{"compound": "reaction Cu(CH3N(CH3)CH2CH(CH2)O)(dmap)* → Cu(dmap)* + CH3N(CH3)CH2CH(CH2)O* on Al-terminated θ-CuAl2(001)", "system": "dmap: 1-dimethylamino-2-propoxide", "method": "harmonic transition-state theory on rev-vdW-DF2", "remark": "this method missed its lab check on barriers; the surface itself rearranges; the barrier may be too low, as DFT didn't follow the whole path", "log10 of the backward rate constant in s⁻¹ (300 °C, per site at unit coverages)": -0.4}
{"compound": "RuAl", "space_group": "Pm-3m, #221", "system": "He trapped at a vacancy of Ru", "method": "r2SCAN meta-GGA", "remark": "not checked against measurements", "log10 of the vacancies per host atom needed to trap half of the He (100 °C)": -41.9, "log10 of the vacancies per host atom needed to trap half of the He (400 °C)": -23.2, "log10 of the vacancies per host atom needed to trap half of the He (800 °C)": -14.6}
{"compound": "InGaZnO4", "space_group": "P2/m", "system": "Sn on In's site next to Zn on Ga's site, Ga and Zn ordered in rows, charge +1, spin 1/2, on the In site with 6 O at a mean 2.19 Å, about Cs symmetry, nucleus: Zn with 5 O at 1.96 to 2.19 Å, 2.07 Å from the atom with the most spin, mean of 2 alike", "method": "PBEsol on HSE06 geometries", "remark": "not a gapped ground state in this method", "quadrupole coupling eQVzz/h of ⁶⁷Zn [MHz]": 11.8, "net spin on the atom (in its Voronoi cell) [electrons]": 0.021}
{"compound": "oxygen vacancy in amorphous indium–gallium–zinc oxide (In:Ga:Zn atomic ratio 2:1:2)", "system": "161-atom supercell, sample 2", "method": "HSE06 + transition-state theory with r²SCAN prefactors", "remark": "a learned potential made the glass; not checked against measurements", "log10 of the defect's diffusivity in cm²/s (charge +2, at 100 °C)": -19.8, "log10 of the defect's diffusivity in cm²/s (charge +2, at 200 °C)": -15.9, "log10 of the defect's diffusivity in cm²/s (charge +2, at 300 °C)": -13.3, "log10 of the defect's diffusivity in cm²/s (charge +2, at 400 °C)": -11.6}
{"compound": "rutile TiO2", "system": "H–H defect pair (H_i–H_i), charge +1, spin 1/2, about C1 symmetry, nucleus: Ti with 6 O at 1.99 to 2.04 Å, with the most spin", "method": "PBEsol on HSE06 geometries", "remark": "hardly checked against measurements for such a metal; this charge is never the stable one; much of the isotropic part may be the PAW potential's error; the orbital term is left out, and may be large", "isotropic ⁴⁷Ti hyperfine coupling a [MHz]": 11.7}
{"compound": "(111)-plane intrinsic stacking fault in a random Ga0.667In0.333As solid solution with the zinc blende structure", "system": "local composition same as the bulk alloy (unsegregated)", "method": "PBEsol on r²SCAN geometries", "remark": "the same calculation in r2SCAN missed its lab check", "fault energy [mJ/m²]": 38.5}
{"compound": "ZrO2 in the tetragonal P42/nmc structure with Gd replacing 6.25% of the cations, charge-balanced by vacancies on 1.56% of the O sites", "system": "ε_xx = ε_yy = -1% referred to the polar phase's (111) plane, this phase's own lowest-energy orientation, one SQS realization, Zr30Gd2O63", "method": "r²SCAN+rVV10", "effective coordination number of Gd": 7.8, "mean bond length of Gd [Å]": 2.339, "effective coordination number of Zr": 6.8, "mean bond length of Zr [Å]": 2.156, "effective coordination number of O": 3.4, "mean bond length of O [Å]": 2.165}
{"compound": "a-InGaZnO (In:Ga:Zn = 1:2:1)", "system": "In atom (bonded to 5 O at 2.03 to 2.26 Å), pristine, quenched model 4", "method": "r2SCAN meta-GGA", "remark": "such values missed their lab check, which had only other elements; a learned potential made the glass; the sign means little, as η is near 1", "quadrupole coupling C_Q of ¹¹⁵In [MHz]": 184, "field-gradient asymmetry η": 0.98}
{"compound": "beta-Si3N4 (0001) with 6.0 OH and 6.0 NH groups per nm²", "system": "reaction O-H* + Hf(OtBu)4 → O-Hf(OtBu)3* + tBuOH (Hf(OtBu)4 = tetrakis(tert-butoxo)hafnium), 1.50 nm² periodic slab, gas held at 10 Pa", "method": "transition-state theory on r²SCAN+rVV10", "remark": "this method missed its lab check on sticking probabilities; the slab has a lower form", "Arrhenius activation energy of the reaction from the adsorbed state (250 °C) [eV]": 0.27, "log10 of the prefactor of the reaction from the adsorbed state in s⁻¹ (250 °C)": 10.7, "log10 of the rate constant of the reaction from the adsorbed state in s⁻¹ (250 °C)": 8.1, "log10 of the reverse rate constant in s⁻¹ (250 °C)": 4.3, "log10 of the reaction probability per collision (250 °C)": -3.7}
{"compound": "bulk tetragonal (P4mm) PbTiO3", "system": "at -2% biaxial strain in its (001) plane", "method": "PBEsol on r²SCAN+rVV10 geometries", "remark": "not checked against measurements", "optical permittivity normal to (001)": 6.44}
{"compound": "interstitial H near the interface of amorphous Al2O3 on amorphous In3GaZn2O8", "system": "3.2 Å into the amorphous Al2O3 from interface 1, bonded to 1 O at charge +1, bonded to 3 Al at charge -1", "method": "r2SCAN meta-GGA", "remark": "one site in one model; shallow levels aren't counted", "stable charge across the gap of amorphous In3GaZn2O8 [e]": 1}
{"compound": "Si-O hydrolysis aided by F⁻ (aqueous, SiO2 modeled as the cluster Si(OSiH3)2F-OSiH3)", "system": "associative pathway, 3 additional explicit waters, etchant concentration 1 mol/L", "method": "ωB97M-V/SMD//B3LYP-D4", "remark": "this method missed its lab check", "Gibbs energy barrier at 25 °C (largest rise from the reactants or any minimum reached first) [kJ/mol]": 48.0, "log10 of the Eyring rate per bond in s⁻¹ (25 °C, 1 mol/L of etchant)": 4.4, "log10 of the second-order Eyring rate constant per bond in L mol⁻¹ s⁻¹ (25 °C, dilute limit)": 4.4}
{"compound": "gas-phase reaction InMe2(NiPr2) → InMe2 + NiPr2", "method": "a collision-limit estimate on ωB97M-V//PBE0-D3(BJ)", "remark": "not checked against measurements", "log10 of an upper bound on the high-pressure rate constant in s⁻¹ (200 °C)": -8.8, "log10 of an upper bound on the high-pressure rate constant in s⁻¹ (300 °C)": -3.7, "log10 of an upper bound on the high-pressure rate constant in s⁻¹ (400 °C)": -0.2}
{"compound": "gaseous LuBr", "system": "name: lutetium monobromide", "method": "binary-encounter-Bethe (BEB) theory on Hartree-Fock orbitals with an ωB97M-V threshold", "remark": "not checked against measurements; Hartree-Fock's electronic state may differ from DFT's", "electron-impact ionization rate coefficient (Maxwellian electrons, kT = 2 eV) [m³/s]": 1.2e-15, "electron-impact ionization rate coefficient (Maxwellian electrons, kT = 3 eV) [m³/s]": 6.1e-15, "electron-impact ionization rate coefficient (Maxwellian electrons, kT = 5 eV) [m³/s]": 2.6e-14, "electron-impact ionization rate coefficient (Maxwellian electrons, kT = 10 eV) [m³/s]": 9.3e-14}
{"compound": "initially bare α-Al2O3(0001), after replacing 2.9 O per nm² by 2 Br each", "system": "reaction O(surface) + Br2(g) → 2 Br(surface) + 1/2 O2(g), 1.37 nm² cell", "method": "RPBE//r²SCAN+rVV10", "remark": "not checked against measurements; a rebuilt layer, which a real surface needn't reach", "mean reaction energy (from zero up to this coverage) [eV]": -0.13}
{"compound": "reaction Rh(CH2CHCHCH2)(Cp)* + O* → Rh(CH2CHCHCH2)* + cyclo[CH(O)CHCHCHCH]* on Rh(111)", "method": "optB88-vdW//rev-vdW-DF2", "remark": "this method puts whole depositions too far uphill", "reaction energy (each species adsorbed separately) [eV]": 0.38}
{"compound": "a-InGaZnO (In:Ga:Zn = 5:1:3)", "system": "In atom (bonded to 6 O; 3.17 Å from the defect) at an O vacancy holding two H (charge 0; as two H on metals; the missing O was bonded to 2 In and 1 Zn; nearest metals In at 2.1 Å, In at 2.1 Å, Zn at 2.2 Å, In at 3.2 Å and Zn at 3.2 Å)", "method": "HSE06 on r²SCAN geometries", "remark": "such values missed their lab check, which had only other elements; a learned potential made the glass", "quadrupole coupling C_Q of ¹¹⁵In [MHz]": 80}
{"compound": "borosilicate glass with an atomic ratio B:Si = 4:15 (modeled as Si30B8O72)", "system": "reaction B-O + H2O → B-OH + H-O of one molecule with one B-O bond, at the bond with the lowest TS energy found", "method": "PBE0-D3(BJ) on r²SCAN+rVV10 geometries", "remark": "barely checked against measurements; the glass is a bond-switching model; probably about 0.2 eV too low, to judge by coupled cluster on molecules", "activation barrier (from the molecule's lowest state beside the bond) [eV]": 0.84}
{"compound": "bulk solid InF3", "space_group": "R-3c", "system": "etch reaction InF3(s) + 2 HBr(g) → InFBr2(g) + 2 HF(g)", "method": "RPBE//r²SCAN+rVV10", "remark": "only r2SCAN+rVV10 has a lab check's verdict", "overall reaction energy per atom removed [eV]": 0.35}
{"compound": "gas-phase reaction Al(iPr)3 → AlH(iPr)2 + propene", "method": "CCSD(T)//PBE0-D3(BJ)", "remark": "not checked against measurements", "reaction enthalpy at 298 K [kJ/mol]": 97.2}
{"compound": "monoclinic HfO2", "system": "P replacing O (P_O), O site with CN = 3, charge q = +5, P off-site after optimization, akin to a close interstitial–vacancy pair", "method": "DFT (PBEsol)", "distance from P to O (the nearest O among the neighbors of P and of its starting site) [Å]": 1.58, "stretching force constant between P and O (the nearest O among the neighbors of P and of its starting site) [eV/Å²]": 26.5, "distance from P to O (the 2nd nearest O among the neighbors of P and of its starting site) [Å]": 1.60, "stretching force constant between P and O (the 2nd nearest O among the neighbors of P and of its starting site) [eV/Å²]": 24.8, "distance from P to O (the 3rd nearest O among the neighbors of P and of its starting site) [Å]": 1.65, "stretching force constant between P and O (the 3rd nearest O among the neighbors of P and of its starting site) [eV/Å²]": 17.8}
{"compound": "wurtzite-type GaN containing Hf at 6.25% of cation sites and charge-balancing cation vacancies at 2.08% of cation sites", "system": "zero stress, single Ga44Hf3N48 SQS, lowest-energy unconstrained switching path found, 48 f.u. reversed", "method": "DFT (PBEsol)", "remark": "not checked against measurements", "switching barrier [meV per formula unit]": 98.5}
{"compound": "bare Cu(111) surface", "system": "Si2Cl6 adsorbed, 0.88 nm² surface unit cell", "method": "r²SCAN+rVV10", "remark": "a lower, reacted state exists", "molecular adsorption energy (negative if bound) [eV]": -0.68}
{"compound": "wurtzite GaN with Li on 12.5% of the cation sites and Hf on 25% of the cation sites", "system": "stress-free, one quasi-random Ga30Hf12Li6N48 cell", "method": "r2SCAN meta-GGA", "remark": "not checked against measurements", "longitudinal sound speed along c at open circuit [km/s]": 5.44}
{"compound": "a-InGaZnO (In:Ga:Zn = 1:3:2)", "system": "Zn atom (bonded to 5 O at 1.99 to 2.28 Å), pristine, quenched model 1", "method": "r2SCAN meta-GGA", "remark": "such values missed their lab check; a learned potential made the glass; the sign means little, as η is near 1", "quadrupole coupling C_Q of ⁶⁷Zn [MHz]": 18.4, "field-gradient asymmetry η": 0.93}
{"compound": "Gd-doped monoclinic HfO2 (P21/c) with Gd on 12.5% of cation sites and charge-compensating vacancies on 3.12% of O sites", "system": "ε_xx = ε_yy = +2% referred to the polar phase's (111) plane, this phase's own lowest-energy orientation, one SQS realization, Hf28Gd4O62", "method": "r²SCAN+rVV10", "density [g/cm³]": 10.047, "effective polar phonon frequency [cm-1]": 328}
{"compound": "Si(100)-(2×1), with one H on each dimer atom", "system": "full inhibitor layer of acetylacetone (enol) (bound by Hacac + H* → C5H7O2* + H2), 1.18 nm² cell, 3.4 molecules per nm²", "method": "HSE06-D3(BJ)//r²SCAN+rVV10", "remark": "r2SCAN+rVV10 missed its lab check on layers' densities and losses; this layer may not form", "mean reaction energy per molecule [eV]": -0.25, "reaction energy of putting back the most weakly held molecule [eV]": -0.14}
{"compound": "2H-MoSe2 (P63/mmc) substitutionally doped with tantalum to 5.0×10²⁰ cm⁻³ (3.12% of the molybdenum sites)", "system": "bulk layered host at its undoped r2SCAN+rVV10 lattice constants, regularly spaced neutral dopants, without spin-orbit effects", "method": "r²SCAN on r²SCAN+rVV10 geometries", "remark": "the same calculation in HSE06 missed its lab check; the sampled k-points may miss some valleys", "optical effective mass of the holes [m_e]": 1.03, "unscreened plasma energy [eV]": 0.820}
{"compound": "single Cd atom on freestanding graphene with a double vacancy", "system": "adsorption geometry, 70-atom sheet under periodic boundary conditions", "method": "r²SCAN+rVV10", "work function (on the atom's side) [eV]": 4.50}
{"compound": "isolated neutral B–In atom pair", "system": "lowest state found, head-on (180° c.m. scattering), c.m. energies", "method": "scalar-relativistic Hartree-Fock", "remark": "not checked against measurements", "distance of closest approach (at 1 eV) [Å]": 1.773, "distance of closest approach (at 3 eV) [Å]": 1.631, "distance of closest approach (at 10 eV) [Å]": 1.393, "distance of closest approach (at 30 eV) [Å]": 1.111, "distance of closest approach (at 100 eV) [Å]": 0.824, "distance of closest approach (at 300 eV) [Å]": 0.610}
{"compound": "aqueous conversion of [La(NH3)(H2O)7]³⁺ (square antiprismatic, singlet) to [La(NH3)(H2O)9]³⁺ (bicapped square antiprismatic, singlet)", "system": "equation balanced using liquid H2O", "method": "ωB97M-V/SMD//B3LYP-D4 with no outer waters", "remark": "not checked against measurements", "standard Gibbs energy change at 25 °C [kJ/mol]": 20.6}
{"compound": "electron-impact dissociative attachment of WF(NH2) gas forming W(NH2) and F⁻", "method": "CCSD(T)//ωB97X-D3(BJ)", "remark": "not checked against measurements; a ground state's spin is unsure", "thermochemical threshold energy at 0 K [eV]": 2.64}